First-principles data

LiAgTe (space group Cmme) by rSCAN → hole effective mass (harmonic mean over directions) 0.541 mₑ
Bi2Te2O7 (space group C2/m) by BEEF-vdW → hole effective mass (harmonic mean over directions) 1.607 mₑ
In2ScYN4 (space group I4/mmm) by TASK (remark: doubtful) → hole effective mass (harmonic mean over directions) 0.591 mₑ
Cs3FrBr4 (space group Cmmm) by PBEsol (remark: doubtful) → hole effective mass (harmonic mean over directions) 1.522 mₑ
Ca2KRbAs2 (space group P4mm) by r²SCAN → hole effective mass (harmonic mean over directions) 1.173 mₑ
BaCuSi2P3 (space group P21/m) by r²SCAN → hole effective mass (harmonic mean over directions) 0.571 mₑ
Sn2ZrS3Se3 (space group P3m1) by r2SCAN+D3(BJ)-ATM → hole effective mass (harmonic mean over directions) 0.570 mₑ
In2ZnSeS3 (space group Cm) by PBEsol → hole effective mass (harmonic mean over directions) 0.352 mₑ, isotropic shear modulus μ (Hill approximation) 20.03 GPa, modulus of elasticity (Hill average) 50.82 GPa, polycrystalline Poisson's ratio ν (Hill average) 0.269, vL (polycrystal) 3.717 km s⁻¹
Pb2MgS3 (space group Immm) by HSE06 (remark: doubtful) → hole effective mass (harmonic mean over directions) 0.390 mₑ
Ag2LiCsTe2 (space group P-3m1) by MS-PBEl → hole effective mass (harmonic mean over directions) 0.231 mₑ
HgPb3STe3 (space group Pm) by r²SCAN → hole effective mass (harmonic mean over directions) 0.297 mₑ, ω_max(Γ) of the simulation cell 209.4 1/cm
CuAuK2Se2 (space group C2/m) by LDA → hole effective mass (harmonic mean over directions) 0.322 mₑ
Sn2SrCs2Se2S2 (space group C2/m) by PBEsol → hole effective mass (harmonic mean over directions) 0.625 mₑ, isotropic shear modulus μ (Hill approximation) 7.78 GPa, modulus of elasticity (Hill average) 20.87 GPa, ω_max(Γ) of the simulation cell 279.9 1/cm, polycrystalline Poisson's ratio ν (Hill average) 0.342, vL (polycrystal) 2.643 km s⁻¹
Sr2GeSe3 (space group P-3m1) by MS0 (remark: doubtful) → hole effective mass (harmonic mean over directions) 1.074 mₑ
MgCdZn2Te4 (space group P-42m) by PBEsol → hole effective mass (harmonic mean over directions) 0.232 mₑ, isotropic shear modulus μ (Hill approximation) 17.10 GPa, modulus of elasticity (Hill average) 45.40 GPa, elastic constant C11 57.08 GPa, elastic constant C12 36.16 GPa
PbTiBa2O6 (space group Fm-3m) by r²SCAN (remark: doubtful) → hole effective mass (harmonic mean over directions) 1.229 mₑ
Mg2GeSiSb4 (space group I-4) by r2SCAN+D3(BJ)-ATM → hole effective mass (harmonic mean over directions) 0.175 mₑ
GaInNa2Se4 (space group I-42m) by TM → hole effective mass (harmonic mean over directions) 1.160 mₑ
HgRbKTe (space group F-43m) by PBEsol → hole effective mass (harmonic mean over directions) 0.560 mₑ, isotropic shear modulus μ (Hill approximation) 9.45 GPa, modulus of elasticity (Hill average) 23.77 GPa, elastic constant C11 25.07 GPa, elastic constant C12 11.93 GPa
CuSr2O2Cl (space group R-3m) by PBEsol (remark: doubtful) → hole effective mass (harmonic mean over directions) 8.017 mₑ
HfNF (space group R-3m) by LDA (VWN) → hole effective mass (harmonic mean over directions) 1.352 mₑ
CsRb2LaI6 (space group R3) by PBEsol (remark: doubtful) → hole effective mass (harmonic mean over directions) 5.704 mₑ
MgLu2TiO6 (space group R-3) by r²SCAN → hole effective mass (harmonic mean over directions) 0.995 mₑ
In2ScLaO6 (space group R-3) by optPBE-vdW (remark: doubtful) → hole effective mass (harmonic mean over directions) 2.310 mₑ